ilmenite-type ZnSnO3 in R-3
functional: DFT (PBE)
energy difference ΔE with respect to the R32 phase: -6.31 meV atom⁻¹